Simulation summary

With r2SCAN+rVV10, we obtain for PuBr3F (P1) a mean net atomic charge of Pu from Bader analysis of 2.22 e, a mean net atomic charge of Br from Bader analysis of -0.51 e and a mean net atomic charge of F from Bader analysis of -0.69 e. Calculations on orthorhombic Co₂Ti₄Ge₅ (No. 72) with DFT (r2SCAN) yield a calculated energy gap of 0.0 eV.